First-principles data

hydroxylated monoclinic HfO₂(001) surface (7.6 bridging OH/nm²), Cl atom (bonded to B; accepting an H bond from O; one of 2 alike) of intact adsorbed BCl3, adsorbate coverage of 0.95 per nm² / r2SCAN+rVV10 / bond length Cl-B: 1.89 Å / hydrogen-bond length from H to its acceptor (accepted from O): 2.15 Å / height above the adsorbate-free surface's top heavy atom: 2.2 Å